Computed values

| compound | system | functional | remark | shortest distance from the molecule's Cl to the surface's Ta [Å] | shortest distance from the molecule's Hf to the surface's N [Å] | height of the precursor's Hf above the undisturbed layer's top heavy atom [Å] | net Bader charge of the adsorbed molecule [e] |
|---|---|---|---|---|---|---|---|
| clean c-TaN(100), distorted | HfCl4 adsorbed on a full inhibitor layer of bis(dimethylamino)dimethylsilane (bound by SiMe2(NMe2)2 → SiC4H12N* + C2H6N*; 1.3 per nm²), slab cell with a surface area of 1.54 nm² | r²SCAN+rVV10 | its electronic state is in doubt; the ideal slab's distortion is peculiar to this cell | 2.62 | 2.10 | -0.7 | -0.31 |